Computed values

Task: estimate the r2SCAN with HSE06 band edges result for a Sc₅Si₃/6H-SiC(0001̄) Schottky junction (remark: this method failed its lab check).
Answer: barrier height ΦBn 0.94 eV and barrier height ΦBp 1.96 eV

Q: What does r2SCAN+rVV10 give for the YAlO₃(001)/Mo(110) interface (remark: an idealized interface; this method failed its lab check)?
A: The ion-clamped inverse interfacial capacitance Ci⁻¹ is -0.7 m²/F and the interface contribution to EOT (frozen ions) is -0.3 angstrom.

Task: estimate the r²SCAN result for an a-Zr₀.₆Pr₀.₄O₁.₈/single-layer WSe₂ stack (remark: a learned potential made the glass; this method failed its lab check).
Answer: insulator density 5.709 g/cc and high-frequency dielectric constant of the insulator 4.284

Task: estimate the r2SCAN+rVV10 result for P63/mmc Nb2AlC(0001) on Pmc21 AlGaN2(100) [wurtzite (11-20)].
Answer: shortest nearest-neighbor distance across the interface 2.17 angstrom and interface dipole Δ 0.65 eV